Simulation summary

At the r2SCAN+rVV10 level, a (213) slab of cesium palladium chloride (Cs$_{2}$PdCl$_{4}$) in I4/mmm, no. 139 shows a surface energy of 0.2 J/m².
According to DFT (r2SCAN), a (11$\bar{2}$0) slab of strontium aluminum silicide (SrAl$_{2}$Si$_{2}$) in P$\bar{3}$m1, no. 164 has a surface energy of 0.8 J/m².
At the DFT-PBE level, a (10$\bar{1}$3) slab of scandium gold silicide (ScAuSi) in P$\bar{6}$m2, no. 187 shows a surface energy of 1.3 J/m².
At the DFT (r2SCAN) level, a (111) slab of hafnium silicide (HfSi$_{2}$) in Cmmm, no. 65 shows a surface energy of 1.5 J/m².